r2SCAN meta-GGA gives CdBeSSe (Pmn21) (+2.4% biaxial strain in the (001) plane) a static εr of 9.3.
r2SCAN meta-GGA predicts that ordered Cs₀.₅K₁.₅AuBi (Pm, #6) (remark: doubtful) has a static εr of 13.7.
DFT (PBEsol) predicts that ordered Ta₀.₅Nb₀.₅CoSi (P4̄m2, #115) (under biaxial strain of +1.5% in the (001) plane, other dimensions fixed) (remark: doubtful) has a static εr of 32.2.
r2SCAN meta-GGA predicts that NaLi₂Tl₂Br₅ (Cm, #8) has a static εr of 14.9.
r2SCAN meta-GGA predicts that CsMgAuSe2 (Cmme) has a static εr of 8.9.
r2SCAN meta-GGA predicts that Ca₆S₅Se (C2/m, #12) has a static εr of 10.9.
r2SCAN meta-GGA predicts that ordered Rb₀.₅Na₀.₅ZnP (P4mm, #99) (remark: doubtful) has a static εr of 14.6.
DFT (PBEsol) predicts that ordered Mg₀.₄Cd₀.₂Zn₀.₄S (I4̄m2, #119) has a static εr of 8.2.
r2SCAN meta-GGA predicts that CsIrSe₂ (P3̄m1, #164) (with the lattice vectors of CsIrS₂) has a static εr of 11.1.
DFT (PBEsol) predicts that Rb2AuBr (Fm-3m) has a static εr of 8.4.
DFT (PBEsol) gives ordered Sc₀.₂In₀.₄Ga₀.₄N (Imm2, #44) (remark: doubtful) a static εr of 12.7.
Measurements on BaLa0.5Nb0.5O3 (alloy) find a static permittivity of 45 (ceramic, microwave frequency). r2SCAN meta-GGA gives Ba2LaNbO6 (I4/m) a static εr of 52.0.
r2SCAN meta-GGA predicts that Ga2SiS (I-42d) (+2% uniaxial strain along [100]) has a static εr of 14.1.
r2SCAN meta-GGA gives Sr₂Hf₃O₈ (C2/m, #12) a static εr of 14.2.
As measured, ZrO2 (phase not stated) has a static permittivity of 25 (approximate value). r2SCAN meta-GGA predicts that cotunnite-type zirconium(IV) oxide (Pnma, #62) has a static εr of 27.9.
GAM gives KNbCl6 (R-3) (at 8 GPa) a static εr of 10.3.
r2SCAN meta-GGA gives GeSe2 (I-42d) a static εr of 9.3.
r2SCAN meta-GGA gives Ca₂MgAsSb (Cmc2₁, #36) a static εr of 14.9.
r2SCAN meta-GGA gives SbNO (Cc, #9) (-0.5% (001) biaxial strain) a static εr of 7.3.
Experiment gives SrMoO4 (I41/a) a static permittivity of 9.49 (ceramic, microwave frequency). r2SCAN+D3(BJ)-ATM predicts that tetragonal strontium molybdate(VI) has a static εr of 9.2.
r2SCAN meta-GGA predicts that AgLiCdSiS₄ (I4̄, #82) has a static εr of 8.2.
r2SCAN meta-GGA gives GaAlB₃N₅ (R3m, #160) (+0.75% (0001) biaxial strain) a static εr of 10.1.
r2SCAN+D3(BJ) gives RbNaMgO₂ (C2/c, #15) (-1.5% (001) biaxial strain) a static εr of 9.5.
DFT (PBEsol) predicts that YGe₂TaO₈ (I4̄m2, #119) has a static εr of 14.8.